Computed values

1. NaRuF6 (space group C2): HSE maximum site-projected spin moment 2.282 μ_B
2. Pt (space group I4/mmm), Au_{Pt} center, site fraction 1/32: PET-MAD-S 1.6 (machine-learned potential) ΔE_sub 0.3 eV
3. HgSn2PbTe4 (space group P2/m): r²SCAN lattice parameter a 7.790 angstrom, unit-cell parameter b 4.470 angstrom, unit cell dimension c 7.816 angstrom, conventional unit-cell parameter β 110.3 °
4. In2BSb3 (space group I-4m2), (100) surface, 8.5 Å film: SevenNet-l3i5 (machine-learned potential) surface formation energy 0.3 J/m2